MACE-MPA-0 (machine-learned potential) gives the titanium molybdenum silicide Ti3MoSi4 (Cmc2_1) a bulk modulus B_0 of 150 GPa.
PET-OMAD-S (machine-learned potential) gives a neutral germanium vacancy (site 1 of 2) in barium lanthanum ruthenium germanide BaLaRu2Ge2 (P4mm) (24-atom cell, μ_i = μ_i(pure element)) an E_form of 3.3 eV.
HSE06 gives neutral niobium on the molybdenum site (next to 6 Se) in a sheet of NbMo4SSe9 (30-atom supercell) (remark: doubtful) a work function Φ of 5.8 eV.
SCAN+rVV10 predicts that intermetallic Ba2AuCu(010) (Amm2) (film 11.3 angstroms in thickness) has a work function Φ of 2.9 eV.
PBEsol predicts that a neutral magnesium vacancy (site 1 of 2) in magnesium hafnium titanium nitride Mg3HfTi2N6 (C2/m) (48-atom cell, μ_i = μ_i(pure element)) has an E_form of 5.3 eV.
r2SCAN+rVV10+SOC gives Sc6As5Se(010) (C2/m) (film 5.7 angstroms in thickness) (remark: doubtful: it includes the strain energy of another functional's geometry) a surface energy γ of 1.8 J m-2.
r2SCAN predicts that a tungsten dopant on a titanium site in intermetallic Ti2Pt9In (P4/mmm) (1 in every 4 substituted) has a cell length a of 3.950 Å, a unit cell dimension c of 11.92 Å, an average distance from the dopant site to its 12 nearest neighbors of 2.761 Å and a lattice volume change on a per-atom basis of 0.481 %.
HISS+SOC predicts that a (10-10)-oriented surface of francium tin arsenide FrSnAs (P6_3mc) (film 7.3 angstroms in thickness) has a calculated bandgap energy of 0.8 eV.
PBEsol gives a (010)-oriented surface of yttrium oxide YO2 (C2/m) (film 7.4 angstroms in thickness) a valence band maximum below the vacuum level of 4.2 eV.
HSE06 predicts that a neutral nitrogen vacancy (next to 6 Mo) in TiMo3C2N2 (P3m1) (32-atom supercell) has a DOS within ~0.4 eV of E_F of 0.276 states/eV per atom, a spin polarization around the Fermi energy of -2.86 %, a total spin moment per cell of 4.786 μB and a largest local spin magnetic moment μ_spin of 0.552 μB.
r2SCAN gives the (100) surface of TaPd (P4/nmm) (8.2 Å film) an average nearest-neighbor distance ⟨d_NN⟩ of 2.669 Å, a z_max − z_min of the slab's atomic positions of 6.537 Å and a min. internuclear distance of 2.636 Å.
optB86b-vdW gives a hafnium dopant on a zirconium site in ZrI2Cl (Ama2) (1 in every 8 substituted) (remark: doubtful: it includes the strain energy of another functional's geometry) a ΔE_sub of 0.3 eV.